DFT results

r²SCAN-D4//PBE0-D3(BJ) gives gaseous RuCl2 (remark: spin-orbit coupling is treated only roughly) an energy of the broken-symmetry triplet relative to the quintet of 71.0 kJ/mol. r²SCAN-D4//PBE0-D3(BJ) predicts that gaseous VF has an energy of the broken-symmetry triplet relative to the quintet of 81.8 kJ/mol.